Task: estimate the PBEsol (partly with r²SCAN force constants) + T-matrix and Boltzmann transport result for interstitial As in BN (space group F-43m) (charge -1, no free-carrier scattering, 1e20 defects/cm³) (remark: the same calculation in r2SCAN missed its lab check on dopants that give free carriers; the defect's scattering is probably a little low; from a small supercell, whose images affect the defect strongly).
Answer: lattice thermal conductivity at 300 K (with only the defect's force-constant change, as if it had no mass) 338 W/(m K)